DFT results

When gas-phase ligand exchange between SiF₄ and AlCl₃ to form SiClF₃ and AlCl₂F is calculated with ωB97M-V//ωB97X-D3(BJ) (remark: not checked against measurements; the saddle lies below the separated products), the activation enthalpy at 298 K (from separated reactants, singlet path) is 19.4 kJ/mol.